First-principles data

CuAl3As2Te2 in P-4m2
functional: HSE
remark: or more
m_e* (HSE06, heaviest direction): 50 m_e